Relaxed structures from a DFT study of these cases:
- a 2-atom Mn cluster on bare MgO(100)
- a single Mn adatom on bare MgO(100)
- a 3-atom Mn cluster on bare MgO(100)
- a 4-atom Mn cluster on bare MgO(100)
- a 5-atom Mn cluster on bare MgO(100)
- a 6-atom Mn cluster on bare MgO(100)

They can include metastable forms and reference structures, such as a clean host or a free molecule. Learned potentials proposed many of the starting structures, and made any amorphous part.

A slab (Mg48MnO48, net moment 5 μB), relaxed in r2SCAN+rVV10 with the first 32 atoms held:
97
Lattice="11.8655 0 0 0 11.8655 0 0 0 22.7" pbc="T T F"
O 1.465 1.476 2
O 4.431 1.476 2
O 7.398 1.476 2
O 10.364 1.476 2
Mg 2.948 2.96 2.04
Mg 5.915 2.96 2.04
Mg 8.881 2.96 2.04
Mg 11.847 2.96 2.04
O 1.465 4.443 2
O 4.431 4.443 2
O 7.398 4.443 2
O 10.364 4.443 2
Mg 2.948 5.926 2.04
Mg 5.915 5.926 2.04
Mg 8.881 5.926 2.04
Mg 11.847 5.926 2.04
O 1.465 7.409 2
O 4.431 7.409 2
O 7.398 7.409 2
O 10.364 7.409 2
Mg 2.948 8.892 2.04
Mg 5.915 8.892 2.04
Mg 8.881 8.892 2.04
Mg 11.847 8.892 2.04
O 1.465 10.376 2
O 4.431 10.376 2
O 7.398 10.376 2
O 10.364 10.376 2
Mg 2.948 11.859 2.04
Mg 5.915 11.859 2.04
Mg 8.881 11.859 2.04
Mg 11.847 11.859 2.04
Mg 1.46 1.481 4.117
Mg 4.431 1.479 4.123
Mg 7.403 1.481 4.117
Mg 10.364 1.478 4.118
O 2.946 2.959 4.115
O 5.916 2.959 4.115
O 8.882 2.961 4.115
O 11.846 2.961 4.115
Mg 1.464 4.443 4.118
Mg 4.431 4.443 4.117
Mg 7.399 4.443 4.118
Mg 10.364 4.443 4.117
O 2.946 5.927 4.115
O 5.916 5.927 4.115
O 8.882 5.925 4.115
O 11.846 5.925 4.115
Mg 1.46 7.404 4.117
Mg 4.431 7.406 4.123
Mg 7.403 7.404 4.117
Mg 10.364 7.408 4.118
O 2.958 8.903 4.136
O 5.904 8.903 4.136
O 8.88 8.891 4.115
O 11.848 8.891 4.115
Mg 1.462 10.376 4.123
Mg 4.431 10.376 4.105
Mg 7.401 10.376 4.123
Mg 10.364 10.376 4.117
O 2.958 11.848 4.136
O 5.904 11.848 4.136
O 8.88 11.86 4.115
O 11.848 11.86 4.115
Mg 2.901 0.04 6.217
Mg 5.962 0.04 6.217
O 1.454 1.488 6.227
O 4.431 1.481 6.217
O 7.409 1.488 6.227
O 10.364 1.477 6.232
Mg 2.948 2.968 6.2
Mg 5.915 2.968 6.2
Mg 8.884 2.963 6.199
Mg 11.845 2.962 6.199
O 1.465 4.443 6.232
O 4.431 4.443 6.23
O 7.398 4.443 6.232
O 10.364 4.443 6.233
Mg 2.948 5.918 6.2
Mg 5.914 5.917 6.2
Mg 8.884 5.923 6.199
Mg 11.844 5.923 6.199
O 1.454 7.398 6.227
O 4.431 7.405 6.217
O 7.409 7.398 6.227
O 10.364 7.409 6.232
Mg 2.901 8.845 6.217
Mg 5.962 8.845 6.217
Mg 8.889 8.892 6.2
Mg 11.839 8.892 6.2
O 1.461 10.376 6.217
O 7.402 10.376 6.217
O 10.364 10.376 6.23
Mg 8.889 11.859 6.2
Mg 11.839 11.859 6.2
O 4.431 10.375 6.403
Mn 4.431 10.376 8.427

A slab (Mg48MnO48, net moment 5 μB), relaxed in r2SCAN+rVV10 with the first 32 atoms held:
97
Lattice="11.8655 0 0 0 11.8655 0 0 0 22.7" pbc="T T F"
O 1.465 1.476 2
O 4.431 1.476 2
O 7.398 1.476 2
O 10.364 1.476 2
Mg 2.948 2.96 2.04
Mg 5.915 2.96 2.04
Mg 8.881 2.96 2.04
Mg 11.847 2.96 2.04
O 1.465 4.443 2
O 4.431 4.443 2
O 7.398 4.443 2
O 10.364 4.443 2
Mg 2.948 5.926 2.04
Mg 5.915 5.926 2.04
Mg 8.881 5.926 2.04
Mg 11.847 5.926 2.04
O 1.465 7.409 2
O 4.431 7.409 2
O 7.398 7.409 2
O 10.364 7.409 2
Mg 2.948 8.892 2.04
Mg 5.915 8.892 2.04
Mg 8.881 8.892 2.04
Mg 11.847 8.892 2.04
O 1.465 10.376 2
O 4.431 10.376 2
O 7.398 10.376 2
O 10.364 10.376 2
Mg 2.948 11.859 2.04
Mg 5.915 11.859 2.04
Mg 8.881 11.859 2.04
Mg 11.847 11.859 2.04
O 2.938 0.004 4.138
O 11.858 0.004 4.138
Mg 1.465 1.476 4.107
Mg 4.434 1.476 4.125
Mg 7.398 1.476 4.118
Mg 10.361 1.476 4.125
O 2.938 2.949 4.138
O 11.858 2.949 4.138
O 5.914 2.961 4.117
O 8.882 2.961 4.117
Mg 1.465 4.446 4.125
Mg 4.436 4.447 4.118
Mg 7.398 4.444 4.12
Mg 10.359 4.447 4.119
O 2.95 5.925 4.117
O 5.916 5.927 4.117
O 8.88 5.927 4.117
O 11.845 5.925 4.117
Mg 1.465 7.409 4.118
Mg 4.433 7.409 4.12
Mg 7.398 7.409 4.119
Mg 10.363 7.409 4.12
O 2.95 8.893 4.117
O 5.916 8.891 4.117
O 8.88 8.891 4.117
O 11.845 8.893 4.117
Mg 1.465 10.373 4.125
Mg 4.436 10.371 4.118
Mg 7.398 10.374 4.12
Mg 10.359 10.371 4.118
O 5.914 11.857 4.117
O 8.882 11.857 4.117
O 4.436 1.476 6.221
O 7.398 1.476 6.234
O 10.359 1.476 6.222
Mg 2.996 3.008 6.222
Mg 5.923 2.959 6.203
Mg 8.872 2.959 6.203
Mg 11.799 3.008 6.222
O 1.465 4.447 6.222
O 7.398 4.443 6.236
O 4.443 4.454 6.231
O 10.353 4.454 6.231
Mg 2.948 5.935 6.203
Mg 5.917 5.929 6.203
Mg 8.878 5.929 6.203
Mg 11.847 5.935 6.203
O 1.465 7.409 6.234
O 4.431 7.409 6.236
O 7.398 7.409 6.237
O 10.364 7.409 6.236
Mg 2.948 8.884 6.203
Mg 5.917 8.89 6.203
Mg 8.878 8.89 6.203
Mg 11.847 8.884 6.203
O 1.465 10.371 6.222
O 4.443 10.364 6.231
O 7.398 10.375 6.236
O 10.353 10.364 6.231
Mg 2.996 11.811 6.222
Mg 11.799 11.811 6.222
Mg 5.923 11.859 6.203
Mg 8.872 11.859 6.203
O 1.465 1.476 6.413
Mn 1.465 1.477 8.441

A slab (Mg48MnO48, net moment 5 μB), relaxed in PBEsol with the first 32 atoms held:
97
Lattice="11.8655 0 0 0 11.8655 0 0 0 22.7" pbc="T T F"
O 1.465 1.476 2
O 4.431 1.476 2
O 7.398 1.476 2
O 10.364 1.476 2
Mg 2.948 2.96 2.04
Mg 5.915 2.96 2.04
Mg 8.881 2.96 2.04
Mg 11.847 2.96 2.04
O 1.465 4.443 2
O 4.431 4.443 2
O 7.398 4.443 2
O 10.364 4.443 2
Mg 2.948 5.926 2.04
Mg 5.915 5.926 2.04
Mg 8.881 5.926 2.04
Mg 11.847 5.926 2.04
O 1.465 7.409 2
O 4.431 7.409 2
O 7.398 7.409 2
O 10.364 7.409 2
Mg 2.948 8.892 2.04
Mg 5.915 8.892 2.04
Mg 8.881 8.892 2.04
Mg 11.847 8.892 2.04
O 1.465 10.376 2
O 4.431 10.376 2
O 7.398 10.376 2
O 10.364 10.376 2
Mg 2.948 11.859 2.04
Mg 5.915 11.859 2.04
Mg 8.881 11.859 2.04
Mg 11.847 11.859 2.04
Mg 1.465 1.476 4.113
Mg 4.433 1.476 4.142
Mg 7.398 1.476 4.132
Mg 10.362 1.476 4.143
O 5.914 2.962 4.13
O 8.882 2.962 4.13
Mg 1.465 4.444 4.143
Mg 4.436 4.447 4.133
Mg 7.398 4.445 4.134
Mg 10.36 4.447 4.133
O 2.95 5.926 4.13
O 5.916 5.927 4.13
O 8.88 5.927 4.13
O 11.845 5.926 4.13
Mg 1.465 7.409 4.132
Mg 4.433 7.409 4.134
Mg 7.398 7.409 4.132
Mg 10.362 7.409 4.134
O 2.95 8.893 4.13
O 5.916 8.891 4.13
O 8.88 8.891 4.13
O 11.845 8.893 4.13
Mg 1.465 10.374 4.143
Mg 4.436 10.371 4.133
Mg 7.398 10.374 4.134
Mg 10.36 10.371 4.133
O 5.914 11.857 4.13
O 8.882 11.857 4.13
O 2.938 0.003 4.153
O 11.857 0.003 4.153
O 2.939 2.95 4.152
O 11.857 2.95 4.152
Mg 5.925 2.96 6.228
Mg 8.871 2.96 6.228
Mg 2.948 5.936 6.228
Mg 5.918 5.929 6.228
Mg 8.878 5.929 6.228
Mg 11.847 5.936 6.229
Mg 2.948 8.882 6.228
Mg 5.918 8.889 6.228
Mg 8.878 8.889 6.228
Mg 11.847 8.882 6.228
Mg 5.925 11.859 6.228
Mg 8.871 11.859 6.228
O 4.44 1.476 6.254
O 7.398 1.476 6.264
O 10.355 1.476 6.254
Mg 3 3.011 6.257
Mg 11.796 3.011 6.257
O 7.398 4.443 6.266
O 1.465 4.452 6.254
O 4.444 4.456 6.263
O 10.351 4.456 6.263
O 1.465 7.409 6.264
O 4.432 7.409 6.266
O 7.398 7.409 6.268
O 10.364 7.409 6.266
O 1.465 10.367 6.254
O 4.444 10.362 6.263
O 7.398 10.375 6.266
O 10.351 10.362 6.263
Mg 3 11.807 6.257
Mg 11.796 11.807 6.257
O 1.465 1.476 6.436
Mn 1.465 1.476 8.421

A slab (Mg48MnO48, net moment 5 μB), relaxed in rev-vdW-DF2 with the first 32 atoms held:
97
Lattice="11.8655 0 0 0 11.8655 0 0 0 22.7" pbc="T T F"
O 1.465 1.476 2
O 4.431 1.476 2
O 7.398 1.476 2
O 10.364 1.476 2
Mg 2.948 2.96 2.04
Mg 5.915 2.96 2.04
Mg 8.881 2.96 2.04
Mg 11.847 2.96 2.04
O 1.465 4.443 2
O 4.431 4.443 2
O 7.398 4.443 2
O 10.364 4.443 2
Mg 2.948 5.926 2.04
Mg 5.915 5.926 2.04
Mg 8.881 5.926 2.04
Mg 11.847 5.926 2.04
O 1.465 7.409 2
O 4.431 7.409 2
O 7.398 7.409 2
O 10.364 7.409 2
Mg 2.948 8.892 2.04
Mg 5.915 8.892 2.04
Mg 8.881 8.892 2.04
Mg 11.847 8.892 2.04
O 1.465 10.376 2
O 4.431 10.376 2
O 7.398 10.376 2
O 10.364 10.376 2
Mg 2.948 11.859 2.04
Mg 5.915 11.859 2.04
Mg 8.881 11.859 2.04
Mg 11.847 11.859 2.04
Mg 1.465 1.476 4.123
Mg 7.398 1.476 4.148
O 5.914 2.961 4.147
O 8.882 2.961 4.147
Mg 4.435 4.447 4.149
Mg 7.398 4.444 4.15
Mg 10.36 4.447 4.15
O 2.95 5.925 4.147
O 5.916 5.927 4.147
O 8.88 5.927 4.148
O 11.846 5.925 4.147
Mg 1.465 7.409 4.148
Mg 4.433 7.409 4.15
Mg 7.398 7.409 4.148
Mg 10.363 7.409 4.15
O 2.95 8.893 4.147
O 5.916 8.891 4.147
O 8.88 8.891 4.148
O 11.846 8.893 4.147
Mg 4.435 10.372 4.149
Mg 7.398 10.374 4.15
Mg 10.36 10.372 4.149
O 5.914 11.857 4.147
O 8.882 11.857 4.147
O 2.937 0.004 4.17
O 11.858 0.004 4.17
Mg 4.434 1.476 4.158
Mg 10.362 1.476 4.158
O 2.937 2.949 4.17
O 11.858 2.949 4.17
Mg 1.465 4.445 4.159
Mg 1.465 10.373 4.158
O 4.436 1.476 6.281
O 7.398 1.476 6.293
O 10.36 1.476 6.281
Mg 2.993 3.004 6.289
Mg 5.923 2.959 6.265
Mg 8.873 2.959 6.265
Mg 11.802 3.005 6.289
O 1.465 4.447 6.281
O 7.398 4.443 6.295
O 4.442 4.454 6.291
O 10.353 4.454 6.291
Mg 2.948 5.934 6.265
Mg 5.917 5.929 6.264
Mg 8.878 5.929 6.264
Mg 11.847 5.934 6.265
O 1.465 7.409 6.293
O 4.431 7.409 6.295
O 7.398 7.409 6.296
O 10.364 7.409 6.295
Mg 2.948 8.884 6.265
Mg 5.917 8.89 6.264
Mg 8.878 8.89 6.264
Mg 11.847 8.884 6.265
O 1.465 10.371 6.281
O 4.442 10.364 6.291
O 7.398 10.375 6.295
O 10.353 10.364 6.291
Mg 2.993 11.814 6.289
Mg 11.802 11.814 6.289
Mg 5.923 11.859 6.265
Mg 8.873 11.859 6.265
O 1.465 1.476 6.493
Mn 1.464 1.476 8.522

A slab (Mg48Mn2O48, net moment 10 μB), relaxed in r2SCAN+rVV10 with the first 32 atoms held:
98
Lattice="11.8655 0 0 0 11.8655 0 0 0 22.7" pbc="T T F"
O 1.465 1.476 2
O 4.431 1.476 2
O 7.398 1.476 2
O 10.364 1.476 2
Mg 2.948 2.96 2.04
Mg 5.915 2.96 2.04
Mg 8.881 2.96 2.04
Mg 11.847 2.96 2.04
O 1.465 4.443 2
O 4.431 4.443 2
O 7.398 4.443 2
O 10.364 4.443 2
Mg 2.948 5.926 2.04
Mg 5.915 5.926 2.04
Mg 8.881 5.926 2.04
Mg 11.847 5.926 2.04
O 1.465 7.409 2
O 4.431 7.409 2
O 7.398 7.409 2
O 10.364 7.409 2
Mg 2.948 8.892 2.04
Mg 5.915 8.892 2.04
Mg 8.881 8.892 2.04
Mg 11.847 8.892 2.04
O 1.465 10.376 2
O 4.431 10.376 2
O 7.398 10.376 2
O 10.364 10.376 2
Mg 2.948 11.859 2.04
Mg 5.915 11.859 2.04
Mg 8.881 11.859 2.04
Mg 11.847 11.859 2.04
Mg 1.471 1.472 4.114
Mg 4.431 1.475 4.116
Mg 7.392 1.472 4.114
Mg 10.364 1.474 4.117
O 2.949 2.957 4.113
O 5.913 2.957 4.113
O 8.886 2.965 4.125
O 11.843 2.965 4.125
Mg 1.47 4.439 4.122
Mg 4.431 4.442 4.117
Mg 7.393 4.439 4.122
Mg 10.364 4.443 4.123
O 2.948 5.926 4.115
O 5.915 5.926 4.115
Mg 1.47 7.412 4.122
Mg 4.431 7.41 4.117
Mg 7.393 7.413 4.122
Mg 10.364 7.409 4.123
O 2.949 8.895 4.113
O 5.913 8.895 4.113
O 8.886 8.887 4.125
O 11.843 8.887 4.125
Mg 1.471 10.38 4.114
Mg 4.431 10.377 4.116
Mg 7.392 10.38 4.114
Mg 10.364 10.378 4.118
O 2.95 11.859 4.114
O 5.912 11.859 4.114
O 8.878 11.859 4.114
O 11.85 11.859 4.114
O 8.894 5.926 4.154
O 11.834 5.926 4.154
O 1.474 1.466 6.226
O 4.431 1.476 6.231
O 7.389 1.466 6.226
O 10.364 1.469 6.217
Mg 0.02 2.911 6.204
Mg 8.843 2.911 6.205
Mg 2.958 2.957 6.2
Mg 5.905 2.957 6.2
O 1.483 4.425 6.216
O 4.431 4.442 6.23
O 7.38 4.426 6.216
Mg 2.963 5.926 6.204
Mg 5.899 5.926 6.204
O 1.483 7.426 6.216
O 4.431 7.41 6.23
O 7.38 7.427 6.216
Mg 0.02 8.941 6.205
Mg 2.958 8.895 6.2
Mg 5.905 8.896 6.2
Mg 8.843 8.941 6.205
O 1.474 10.386 6.226
O 4.431 10.376 6.231
O 7.389 10.386 6.226
O 10.364 10.383 6.217
Mg 2.952 11.859 6.199
Mg 5.91 11.859 6.199
Mg 8.882 11.859 6.2
Mg 11.847 11.859 6.2
O 10.364 4.409 6.315
Mg 0.075 5.926 6.256
Mg 8.788 5.926 6.256
O 10.364 7.442 6.315
Mn 10.363 4.61 8.39
Mn 10.365 7.242 8.39

A slab (Mg48Mn2O48, net moment 10 μB), relaxed in r2SCAN+rVV10 with the first 32 atoms held:
98
Lattice="11.8655 0 0 0 11.8655 0 0 0 22.7" pbc="T T F"
O 1.465 1.476 2
O 4.431 1.476 2
O 7.398 1.476 2
O 10.364 1.476 2
Mg 2.948 2.96 2.04
Mg 5.915 2.96 2.04
Mg 8.881 2.96 2.04
Mg 11.847 2.96 2.04
O 1.465 4.443 2
O 4.431 4.443 2
O 7.398 4.443 2
O 10.364 4.443 2
Mg 2.948 5.926 2.04
Mg 5.915 5.926 2.04
Mg 8.881 5.926 2.04
Mg 11.847 5.926 2.04
O 1.465 7.409 2
O 4.431 7.409 2
O 7.398 7.409 2
O 10.364 7.409 2
Mg 2.948 8.892 2.04
Mg 5.915 8.892 2.04
Mg 8.881 8.892 2.04
Mg 11.847 8.892 2.04
O 1.465 10.376 2
O 4.431 10.376 2
O 7.398 10.376 2
O 10.364 10.376 2
Mg 2.948 11.859 2.04
Mg 5.915 11.859 2.04
Mg 8.881 11.859 2.04
Mg 11.847 11.859 2.04
Mg 1.466 1.476 4.128
Mg 4.43 1.476 4.127
Mg 7.4 1.476 4.118
Mg 10.361 1.476 4.118
O 5.909 2.954 4.127
O 8.881 2.963 4.114
O 11.853 2.955 4.127
Mg 1.463 4.447 4.124
Mg 4.433 4.447 4.124
Mg 7.402 4.448 4.115
Mg 10.36 4.448 4.115
O 2.948 5.925 4.117
O 5.917 5.927 4.114
O 8.881 5.928 4.114
O 11.845 5.927 4.114
Mg 1.464 7.409 4.118
Mg 4.432 7.409 4.117
Mg 7.399 7.409 4.117
Mg 10.364 7.409 4.117
O 2.948 8.893 4.117
O 5.917 8.891 4.114
O 8.881 8.89 4.114
O 11.845 8.891 4.114
Mg 1.463 10.372 4.124
Mg 4.433 10.372 4.124
Mg 7.402 10.37 4.115
Mg 10.36 10.37 4.115
O 5.909 11.864 4.127
O 8.881 11.856 4.114
O 11.853 11.864 4.127
O 2.948 0.007 4.158
O 2.948 2.946 4.158
O 7.405 1.476 6.218
O 10.357 1.476 6.218
Mg 5.963 2.996 6.203
Mg 8.881 2.958 6.201
Mg 11.799 2.996 6.203
O 1.449 4.459 6.217
O 4.448 4.459 6.217
O 7.408 4.451 6.227
O 10.354 4.451 6.227
Mg 2.948 5.941 6.205
Mg 5.917 5.935 6.201
Mg 8.881 5.93 6.202
Mg 11.845 5.935 6.202
O 1.465 7.409 6.231
O 4.432 7.409 6.231
O 7.398 7.409 6.234
O 10.364 7.409 6.234
Mg 2.948 8.877 6.205
Mg 5.917 8.883 6.201
Mg 8.881 8.889 6.202
Mg 11.845 8.883 6.201
O 1.449 10.359 6.217
O 4.448 10.359 6.217
O 7.408 10.368 6.227
O 10.354 10.368 6.227
Mg 5.963 11.822 6.203
Mg 11.799 11.823 6.203
Mg 8.881 11.86 6.201
O 1.428 1.476 6.322
O 4.468 1.476 6.323
Mg 2.948 3.055 6.264
Mg 2.948 11.763 6.263
Mn 1.633 1.474 8.395
Mn 4.263 1.476 8.396

A slab (Mg48Mn2O48), relaxed in r2SCAN+rVV10 with the first 32 atoms held:
98
Lattice="11.8655 0 0 0 11.8655 0 0 0 22.7" pbc="T T F"
O 1.465 1.476 2
O 4.431 1.476 2
O 7.398 1.476 2
O 10.364 1.476 2
Mg 2.948 2.96 2.04
Mg 5.915 2.96 2.04
Mg 8.881 2.96 2.04
Mg 11.847 2.96 2.04
O 1.465 4.443 2
O 4.431 4.443 2
O 7.398 4.443 2
O 10.364 4.443 2
Mg 2.948 5.926 2.04
Mg 5.915 5.926 2.04
Mg 8.881 5.926 2.04
Mg 11.847 5.926 2.04
O 1.465 7.409 2
O 4.431 7.409 2
O 7.398 7.409 2
O 10.364 7.409 2
Mg 2.948 8.892 2.04
Mg 5.915 8.892 2.04
Mg 8.881 8.892 2.04
Mg 11.847 8.892 2.04
O 1.465 10.376 2
O 4.431 10.376 2
O 7.398 10.376 2
O 10.364 10.376 2
Mg 2.948 11.859 2.04
Mg 5.915 11.859 2.04
Mg 8.881 11.859 2.04
Mg 11.847 11.859 2.04
Mg 1.465 1.48 4.125
Mg 4.437 1.482 4.117
Mg 7.397 1.478 4.119
Mg 10.358 1.482 4.117
O 2.95 2.958 4.117
O 5.916 2.96 4.117
O 8.88 2.961 4.117
O 11.845 2.959 4.117
Mg 1.466 4.444 4.118
Mg 4.433 4.444 4.12
Mg 7.398 4.443 4.117
Mg 10.362 4.443 4.12
O 2.949 5.925 4.117
O 5.919 5.921 4.113
O 8.88 5.925 4.117
O 11.845 5.926 4.116
Mg 1.469 7.409 4.13
Mg 4.436 7.405 4.119
Mg 7.396 7.407 4.12
Mg 10.358 7.403 4.117
O 2.936 8.905 4.15
O 5.916 8.892 4.116
O 8.882 8.891 4.117
O 11.858 8.905 4.14
Mg 1.467 10.373 4.104
Mg 4.432 10.372 4.129
Mg 7.396 10.374 4.118
Mg 10.36 10.376 4.125
O 2.936 11.848 4.14
O 11.858 11.848 4.139
O 5.914 11.861 4.117
O 8.882 11.861 4.117
Mg 3.003 0.049 6.218
Mg 11.792 0.047 6.221
O 1.464 1.482 6.223
O 4.444 1.49 6.232
O 7.398 1.476 6.236
O 10.351 1.489 6.232
Mg 2.949 2.971 6.203
Mg 5.918 2.963 6.202
Mg 8.878 2.963 6.202
Mg 11.847 2.97 6.204
O 1.465 4.442 6.235
O 4.433 4.44 6.235
O 7.399 4.442 6.236
O 10.364 4.443 6.237
Mg 2.951 5.918 6.209
Mg 5.92 5.921 6.201
Mg 8.877 5.923 6.203
Mg 11.847 5.916 6.202
O 1.456 7.402 6.22
O 4.457 7.384 6.205
O 7.401 7.408 6.235
O 10.351 7.397 6.233
Mg 11.792 8.84 6.218
Mg 5.923 8.889 6.21
Mg 8.869 8.892 6.203
O 4.439 10.385 6.22
O 7.398 10.376 6.234
O 10.357 10.376 6.222
Mg 5.925 11.86 6.201
Mg 8.87 11.859 6.203
Mg 3.015 8.825 6.277
O 1.446 10.392 6.427
Mn 1.507 10.352 8.382
Mn 3.308 8.729 9.57

A slab (Mg48Mn2O48, net moment 10 μB), relaxed in PBEsol with the first 32 atoms held:
98
Lattice="11.8655 0 0 0 11.8655 0 0 0 22.7" pbc="T T F"
O 1.465 1.476 2
O 4.431 1.476 2
O 7.398 1.476 2
O 10.364 1.476 2
Mg 2.948 2.96 2.04
Mg 5.915 2.96 2.04
Mg 8.881 2.96 2.04
Mg 11.847 2.96 2.04
O 1.465 4.443 2
O 4.431 4.443 2
O 7.398 4.443 2
O 10.364 4.443 2
Mg 2.948 5.926 2.04
Mg 5.915 5.926 2.04
Mg 8.881 5.926 2.04
Mg 11.847 5.926 2.04
O 1.465 7.409 2
O 4.431 7.409 2
O 7.398 7.409 2
O 10.364 7.409 2
Mg 2.948 8.892 2.04
Mg 5.915 8.892 2.04
Mg 8.881 8.892 2.04
Mg 11.847 8.892 2.04
O 1.465 10.376 2
O 4.431 10.376 2
O 7.398 10.376 2
O 10.364 10.376 2
Mg 2.948 11.859 2.04
Mg 5.915 11.859 2.04
Mg 8.881 11.859 2.04
Mg 11.847 11.859 2.04
Mg 1.465 1.476 4.137
Mg 4.432 1.476 4.136
Mg 7.4 1.476 4.134
Mg 10.361 1.476 4.134
O 5.909 2.955 4.142
O 8.881 2.963 4.127
O 11.853 2.955 4.142
Mg 1.461 4.447 4.138
Mg 4.435 4.447 4.138
Mg 7.402 4.448 4.13
Mg 10.36 4.448 4.13
O 2.948 5.925 4.13
O 5.917 5.927 4.128
O 8.881 5.929 4.128
O 11.845 5.927 4.128
Mg 1.463 7.409 4.132
Mg 4.433 7.409 4.131
Mg 7.399 7.409 4.131
Mg 10.363 7.409 4.131
O 2.948 8.893 4.13
O 5.917 8.891 4.128
O 8.881 8.89 4.128
O 11.845 8.891 4.128
Mg 1.461 10.372 4.138
Mg 4.435 10.372 4.137
Mg 7.402 10.37 4.13
Mg 10.36 10.37 4.13
O 5.909 11.863 4.143
O 8.881 11.855 4.127
O 11.853 11.863 4.143
O 2.948 0.006 4.169
O 2.948 2.947 4.168
O 7.407 1.476 6.247
O 10.355 1.476 6.247
Mg 5.967 2.997 6.24
Mg 8.881 2.959 6.227
Mg 11.795 2.997 6.24
Mg 2.948 5.944 6.23
Mg 5.919 5.936 6.228
Mg 8.881 5.931 6.226
Mg 11.843 5.936 6.228
Mg 2.948 8.874 6.23
Mg 5.919 8.883 6.228
Mg 8.881 8.888 6.226
Mg 11.843 8.883 6.228
Mg 5.967 11.821 6.24
Mg 11.795 11.821 6.24
Mg 8.881 11.859 6.227
O 1.433 1.476 6.34
O 4.463 1.476 6.34
Mg 2.948 3.058 6.284
O 1.449 4.462 6.252
O 4.447 4.462 6.252
O 7.409 4.453 6.258
O 10.352 4.453 6.258
O 1.464 7.409 6.262
O 4.432 7.409 6.262
O 7.399 7.409 6.264
O 10.363 7.409 6.264
O 1.449 10.357 6.252
O 4.447 10.357 6.252
O 7.409 10.365 6.258
O 10.352 10.365 6.258
Mg 2.948 11.76 6.284
Mn 1.655 1.476 8.373
Mn 4.241 1.476 8.373

A slab (Mg48Mn2O48, net moment 10 μB), relaxed in rev-vdW-DF2 with the first 32 atoms held:
98
Lattice="11.8655 0 0 0 11.8655 0 0 0 22.7" pbc="T T F"
O 1.465 1.476 2
O 4.431 1.476 2
O 7.398 1.476 2
O 10.364 1.476 2
Mg 2.948 2.96 2.04
Mg 5.915 2.96 2.04
Mg 8.881 2.96 2.04
Mg 11.847 2.96 2.04
O 1.465 4.443 2
O 4.431 4.443 2
O 7.398 4.443 2
O 10.364 4.443 2
Mg 2.948 5.926 2.04
Mg 5.915 5.926 2.04
Mg 8.881 5.926 2.04
Mg 11.847 5.926 2.04
O 1.465 7.409 2
O 4.431 7.409 2
O 7.398 7.409 2
O 10.364 7.409 2
Mg 2.948 8.892 2.04
Mg 5.915 8.892 2.04
Mg 8.881 8.892 2.04
Mg 11.847 8.892 2.04
O 1.465 10.376 2
O 4.431 10.376 2
O 7.398 10.376 2
O 10.364 10.376 2
Mg 2.948 11.859 2.04
Mg 5.915 11.859 2.04
Mg 8.881 11.859 2.04
Mg 11.847 11.859 2.04
Mg 7.401 1.476 4.15
Mg 10.361 1.476 4.15
O 8.881 2.963 4.143
Mg 7.402 4.448 4.146
Mg 10.36 4.448 4.146
O 2.948 5.925 4.147
O 5.917 5.927 4.145
O 8.881 5.928 4.145
O 11.845 5.927 4.145
Mg 1.463 7.409 4.148
Mg 4.433 7.409 4.147
Mg 7.399 7.409 4.147
Mg 10.363 7.409 4.147
O 2.948 8.893 4.147
O 5.917 8.891 4.145
O 8.881 8.89 4.145
O 11.845 8.891 4.145
Mg 7.402 10.371 4.146
Mg 10.36 10.371 4.146
O 8.881 11.855 4.143
O 2.948 0.006 4.184
Mg 1.465 1.476 4.152
Mg 4.431 1.476 4.152
O 2.948 2.947 4.184
O 5.909 2.955 4.159
O 11.853 2.955 4.159
Mg 1.462 4.447 4.154
Mg 4.434 4.447 4.154
Mg 1.462 10.372 4.154
Mg 4.434 10.372 4.154
O 5.909 11.863 4.159
O 11.853 11.863 4.159
O 7.405 1.476 6.275
O 10.357 1.476 6.275
Mg 2.948 3.049 6.315
Mg 5.963 2.994 6.273
Mg 8.881 2.959 6.264
Mg 11.799 2.994 6.273
O 1.451 4.458 6.281
O 4.445 4.458 6.281
O 7.408 4.452 6.287
O 10.354 4.452 6.287
Mg 2.948 5.942 6.266
Mg 5.918 5.935 6.265
Mg 8.881 5.93 6.264
Mg 11.844 5.935 6.265
O 1.464 7.409 6.292
O 4.432 7.409 6.292
O 7.398 7.409 6.293
O 10.363 7.409 6.293
Mg 2.948 8.876 6.266
Mg 5.918 8.884 6.265
Mg 8.881 8.889 6.264
Mg 11.844 8.884 6.265
O 1.451 10.36 6.281
O 4.445 10.36 6.281
O 7.408 10.366 6.287
O 10.354 10.366 6.287
Mg 2.948 11.769 6.315
Mg 5.963 11.824 6.273
Mg 11.799 11.824 6.274
Mg 8.881 11.859 6.264
O 1.439 1.476 6.381
O 4.457 1.476 6.381
Mn 1.639 1.477 8.464
Mn 4.256 1.477 8.464
